Computed values

| Formula | Symmetry | Theory | Result |
|---|---|---|---|
| NbB5O10 | P21/c | r2SCAN | Bader partial charge averaged over Nb sites 2.87 e; Bader partial charge averaged over B sites 2.43 e; Bader partial charge averaged over O sites -1.50 e |
| LaY2Ir2PtZn3 | Amm2 | r2SCAN | Bader partial charge averaged over La sites 1.41 e; Bader partial charge averaged over Y sites 1.72 e; Bader partial charge averaged over Ir sites -1.80 e; Bader partial charge averaged over Pt sites -1.49 e; Bader partial charge averaged over Zn sites 0.08 e |
| tetragonal Hf$_2$MnPt | P4/mmm | r2SCAN | Bader partial charge averaged over Hf sites 1.46 e; Bader partial charge averaged over Mn sites -1.07 e; Bader partial charge averaged over Pt sites -1.84 e |
| trigonal Na$_2$CmF$_6$ | P$\bar{3}$ | r2SCAN | Bader partial charge averaged over Na sites 0.91 e; average QTAIM charge on Cm 2.65 e; Bader partial charge averaged over F sites -0.75 e |
| Rb3Sr3IrO8 | R-3m | r2SCAN | Bader partial charge averaged over Rb sites 0.83 e; Bader partial charge averaged over Sr sites 1.58 e; Bader partial charge averaged over Ir sites 2.33 e; Bader partial charge averaged over O sites -1.19 e |
| trigonal Ga$_5$GeLa$_3$O$_{14}$ | P321 | r2SCAN | Bader partial charge averaged over La sites 2.24 e; Bader partial charge averaged over Ga sites 1.92 e; Bader partial charge averaged over Ge sites 2.53 e; Bader partial charge averaged over O sites -1.35 e |
| orthorhombic LaSi$_4$Y$_2$ | Immm | r2SCAN | Bader partial charge averaged over La sites 1.34 e; Bader partial charge averaged over Y sites 1.53 e; Bader partial charge averaged over Si sites -1.10 e |
| trigonal K$_3$LiMo$_2$O$_8$ | P$\bar{3}$m1 | r2SCAN | Bader partial charge averaged over K sites 0.87 e; Bader partial charge averaged over Li sites 0.93 e; Bader partial charge averaged over Mo sites 2.65 e; Bader partial charge averaged over O sites -1.10 e |
| tetragonal MnPt$_6$Zr | P4/mmm | r2SCAN | Bader partial charge averaged over Zr sites 1.95 e; Bader partial charge averaged over Mn sites 1.11 e; Bader partial charge averaged over Pt sites -0.51 e |
| rhombohedral B$_9$LiO$_{15}$Sr | R3c | r2SCAN | Bader partial charge averaged over Li sites 0.92 e; Bader partial charge averaged over Sr sites 1.76 e; Bader partial charge averaged over B sites 2.43 e; Bader partial charge averaged over O sites -1.64 e |
| Pt4Cu3Ga | I4/mmm | r2SCAN | Bader partial charge averaged over Pt sites -0.52 e; Bader partial charge averaged over Cu sites 0.39 e; Bader partial charge averaged over Ga sites 0.93 e |
| hexagonal Au$_6$BaSb$_4$ | P$\bar{6}$ | r2SCAN | Bader partial charge averaged over Ba sites 1.39 e; Bader partial charge averaged over Au sites -0.50 e; Bader partial charge averaged over Sb sites 0.40 e |
| Tb2Ni2Sn intermetallic | P4/mbm | r2SCAN | Bader partial charge averaged over Tb sites 1.42 e; Bader partial charge averaged over Ni sites -1.00 e; Bader partial charge averaged over Sn sites -0.84 e |
| tetragonal Al$_2$IrRh | P4/mmm | r2SCAN | Bader partial charge averaged over Rh sites -2.01 e; Bader partial charge averaged over Ir sites -2.40 e; Bader partial charge averaged over Al sites 2.20 e |
| In | Im-3m | r2SCAN | Bader partial charge averaged over In sites 0.00 e |
| Ba6Sr3Zn | P21/m | r2SCAN | Bader partial charge averaged over Ba sites 0.34 e; Bader partial charge averaged over Sr sites -0.11 e; Bader partial charge averaged over Zn sites -1.70 e |